{"compound": "tetragonal BiAlO₂S", "space_group": "P4mm", "method": "SevenNet-l3i5 (machine-learned potential)", "elastic constant C44 [GPa]": 31.72, "Poisson's ratio (Hill average)": 0.310, "longitudinal speed of sound in a polycrystal [km/s]": 4.978, "transverse speed of sound in a polycrystal [km/s]": 2.612, "elastic Debye temperature [K]": 348.5}